Computed values

Crystal; Space group; Method; Result
lithium barium europium oxide LiBaEuO3; #63; DFT-r2SCAN; "5p orbital population per Ba atom (occupied states) 5.9; occupied Ba 5p band center relative to the valence band maximum -11.92 eV; 5d orbital population per Eu atom (occupied states) 1.3; occupied Eu 5d band center relative to the valence band maximum -2.77 eV; 4f orbital population per Eu atom (occupied states) 6.2; occupied Eu 4f band center relative to the valence band maximum -1.07 eV"
MgRuPtGa; F-43m; DFT-r2SCAN; average volume per atom 14.2 Å³ per atom
Y8SiSe4S3; R-3m; DFT-r2SCAN; "electric field gradient Vzz at Si -0.05 ×10²¹ V/m²; ηQ(Si) 0.00; electric field gradient Vzz at S -0.91 ×10²¹ V/m²; ηQ(S) 0.35; magnitude of CQ(S) 1.53 MHz; highest S NQR frequency 0.779 MHz"
copper nickel sulfide CuNi3S8; #148; DFT-r2SCAN; elastic stiffness constant C15 1.5 GPa